Computed values

HCHO(ads) on Rh(111) by rev-vdW-DF2 => shortest C-Rh distance (adsorbate C, surface Rh) 2.08 Å, shortest O-Rh distance (adsorbate O, surface Rh) 2.14 Å, internal C-H bond length of the adsorbate 1.10 Å, internal C-O bond length of the adsorbate 1.39 Å